Computed values

formula & symmetry & system & method & remark & result & experiment \\
\hline
Ir3Au & I4/mmm & - & DFT (r2SCAN) & - & density 21.43 g/cm³; mean distance to the nearest neighbour 2.766 Å; lattice constant a 3.916 Å; lattice constant c 7.815 Å; mean distance from the Au site to its 12 nearest neighbours 2.767 Å & - \\
W2Rh2CoAl5 & P1 & ordered P1 structure & DFT (r2SCAN) & - & density 9.222 g/cm³; mean distance to the nearest neighbour 2.506 Å; lattice constant a 6.736 Å; lattice constant b 6.736 Å; lattice constant c 6.854 Å & - \\
CuF2 & P42/mnm & - & DFT (PBEsol) & - & density 5.019 g/cm³; lattice constant a 4.644 Å; lattice constant c 3.115 Å; mean distance from the Cu site to its 6 nearest neighbours 2.017 Å & CuF2 (P21/c): density = 4.85 g/cm³ \\
CaPb2S3 & P-3m1 & - & hybrid DFT (HSE06) & - & density 5.960 g/cm³; mean distance to the nearest neighbour 2.924 Å; lattice constant a 4.154 Å; lattice constant c 10.27 Å; mean distance from the Pb site to its 6 nearest neighbours 2.983 Å & - \\
MgPbZn2Te4 & Amm2 & - & hybrid DFT (HSE06) & - & density 5.250 g/cm³; mean distance to the nearest neighbour 2.756 Å; lattice constant a 4.490 Å; lattice constant b 9.210 Å; lattice constant c 13.35 Å; mean distance from the Pb site to its 4 nearest neighbours 3.068 Å & - \\
monteponite (cadmium oxide) & - & under biaxial strain of +0.8% in the (001) plane & DFT (r2SCAN) & - & density 8.023 g/cm³; mean distance to the nearest neighbour 2.344 Å; shortest distance from O to its first shell of neighbours 2.344 Å; longest distance from O to its first shell of neighbours 2.381 Å; strain normal to the (001) plane -0.775 % & unstrained CdO (Fm-3m): density = 8.15 g/cm³ (293 K, crystalline) \\
Fe3Co4Si & I4/mmm & - & DFT (r2SCAN) & - & density 7.982 g/cm³; mean distance to the nearest neighbour 2.433 Å; lattice constant a 5.623 Å; lattice constant c 11.35 Å & - \\
UAgSi & P63/mmc & - & DFT (PBEsol) & - & density 11.52 g/cm³; mean distance to the nearest neighbour 2.748 Å; lattice constant a 4.722 Å; lattice constant c 5.584 Å; mean distance from the Si site to its 11 nearest neighbours 2.922 Å & - \\
IrNi4Ag3 & P3m1 & - & DFT (PBEsol) & - & density 11.67 g/cm³; mean distance to the nearest neighbour 2.530 Å; lattice constant a 2.681 Å; lattice constant c 17.16 Å; mean distance from the Ni site to its 12 nearest neighbours 2.574 Å & - \\
TaWS3Se & R3m & - & rev-vdW-DF2 & - & density 7.809 g/cm³; mean distance to the nearest neighbour 2.467 Å; lattice constant a 3.277 Å; lattice constant c 37.03 Å; mean distance from the Ta site to its 6 nearest neighbours 2.518 Å & - \\
HfTa3Nb2Ru6 & P4mm & - & DFT (r2SCAN) & - & density 13.10 g/cm³; mean distance to the nearest neighbour 2.711 Å; lattice constant a 3.095 Å; lattice constant c 20.03 Å; mean distance from the Hf site to its 8 nearest neighbours 2.772 Å & - \\
Mg4CoSTe4 & I-4 & - & DFT (r2SCAN) & - & density 3.880 g/cm³; mean distance to the nearest neighbour 2.540 Å; lattice constant a 9.795 Å; lattice constant c 6.232 Å; mean distance from the Co site to its 4 nearest neighbours 2.607 Å & - \\
Al2VCr2N5 & R3m & - & DFT (PBEsol) & doubtful & density 5.440 g/cm³; mean distance to the nearest neighbour 2.005 Å; lattice constant a 2.907 Å; lattice constant c 34.90 Å; mean distance from the Al site to its 6 nearest neighbours 2.029 Å & - \\
ZrRuCoAl & F-43m & - & DFT (r2SCAN) & - & density 7.946 g/cm³; mean distance to the nearest neighbour 2.663 Å; lattice constant a 6.150 Å; mean distance from the Al site to its 8 nearest neighbours 2.663 Å & - \\
VCuIn2 & P4/mmm & - & DFT (PBEsol) & - & density 8.659 g/cm³; mean distance to the nearest neighbour 2.819 Å; lattice constant a 4.170 Å; lattice constant c 3.795 Å; mean distance from the In site to its 12 nearest neighbours 2.862 Å & - \\
Ni2AgSn & F-43m & - & DFT (r2SCAN) & - & density 9.751 g/cm³; mean distance to the nearest neighbour 2.670 Å; lattice constant a 6.165 Å; mean distance from the Ag site to its 8 nearest neighbours 2.670 Å & - \\
W & Im-3m & - & DFT (PBEsol) & doubtful & density 19.41 g/cm³; mean distance to the nearest neighbour 2.734 Å; mean distance from the W site to its 12 nearest neighbours 2.875 Å & density = 19.3 g/cm³ (bulk) \\
HfTaSnTe6 & P3m1 & - & r2SCAN+D3(BJ) & - & density 7.601 g/cm³; mean distance to the nearest neighbour 2.870 Å; lattice constant a 3.930 Å; lattice constant c 20.31 Å; mean distance from the Te site to its 3 nearest neighbours 2.870 Å & - \\
Pb2HgTe2Cl2 & C2/m & - & DFT (r2SCAN) & - & density 6.795 g/cm³; mean distance to the nearest neighbour 2.898 Å; lattice constant a 14.48 Å; lattice constant b 4.527 Å; lattice constant c 7.983 Å; β of the conventional cell 118.5 ° & - \\
Sc4PSe3 & I4/mmm & - & DFT (r2SCAN) & - & density 4.645 g/cm³; mean distance to the nearest neighbour 2.639 Å; lattice constant a 5.407 Å; lattice constant c 10.95 Å; mean distance from the P site to its 6 nearest neighbours 2.644 Å & - \\
CoTeCl & C2/m & - & r2SCAN+rVV10 & - & density 5.737 g/cm³; mean distance to the nearest neighbour 2.399 Å; lattice constant a 13.07 Å; lattice constant b 3.503 Å; lattice constant c 6.283 Å; β of the conventional cell 116.7 ° & - \\
Ag2CaSiSSe3 & Cm & - & DFT (PBEsol) & - & density 4.711 g/cm³; mean distance to the nearest neighbour 2.344 Å; lattice constant a 9.000 Å; lattice constant b 8.656 Å; lattice constant c 6.704 Å; β of the conventional cell 131.7 ° & - \\
Pd5Mg & P-62m & - & DFT (PBEsol) & - & density 10.39 g/cm³; mean distance to the nearest neighbour 2.746 Å; lattice constant a 4.776 Å; lattice constant c 4.501 Å; mean distance from the Mg site to its 12 nearest neighbours 2.763 Å & - \\
HfNbW2Si2 & Amm2 & - & DFT (r2SCAN) & - & density 11.99 g/cm³; mean distance to the nearest neighbour 2.561 Å; lattice constant a 3.372 Å; lattice constant b 4.592 Å; lattice constant c 12.44 Å; mean distance from the Nb site to its 10 nearest neighbours 2.818 Å & - \\
Pb8S5Se3 & Cm & Cm order with 50% unlike pairs & DFT (r2SCAN) & - & density 7.702 g/cm³; mean distance to the nearest neighbour 3.001 Å; lattice constant a 18.66 Å; lattice constant b 4.279 Å; lattice constant c 14.19 Å; β of the conventional cell 128.5 ° & - \\
Zr5IrGa2 & I4/mmm & - & DFT (r2SCAN) & - & density 8.530 g/cm³; mean distance to the nearest neighbour 2.897 Å; lattice constant a 4.891 Å; lattice constant c 12.82 Å; mean distance from the Zr site to its 14 nearest neighbours 3.114 Å & - \\
MgSnF6 & P-31c & - & DFT (r2SCAN) & - & density 4.221 g/cm³; mean distance to the nearest neighbour 1.979 Å; lattice constant a 4.990 Å; lattice constant c 9.376 Å; mean distance from the Sn site to its 6 nearest neighbours 1.980 Å & - \\
MnPd3Co3Pt & P4mm & - & DFT (PBEsol) & - & density 11.89 g/cm³; mean distance to the nearest neighbour 2.549 Å; lattice constant a 3.733 Å; lattice constant c 7.475 Å; mean distance from the Pd site to its 12 nearest neighbours 2.674 Å & - \\
NbIrCuAl & P-43m & - & DFT (r2SCAN) & - & density 10.44 g/cm³; mean distance to the nearest neighbour 2.529 Å; lattice constant a 6.205 Å & - \\
Ru5Ir2Si2Ge2 & P3m1 & - & DFT (PBEsol) & - & density 11.42 g/cm³; mean distance to the nearest neighbour 2.463 Å; lattice constant a 4.069 Å; lattice constant c 11.07 Å; mean distance from the Ir site to its first shell of neighbours 2.774 Å & - \\
RbLuTe2 & P63/mmc & - & hybrid DFT (HSE06) & - & density 5.872 g/cm³; mean distance to the nearest neighbour 3.209 Å; lattice constant a 4.446 Å; lattice constant c 17.04 Å; mean distance from the Rb site to its 6 nearest neighbours 3.645 Å & - \\
C16H28AgN2O2 & C2/c & - & r2SCAN+D3(BJ) & - & density 1.517 g/cm³; mean distance to the nearest neighbour 1.144 Å; lattice constant a 11.01 Å; lattice constant b 9.799 Å; lattice constant c 15.81 Å; β of the conventional cell 94.47 ° & - \\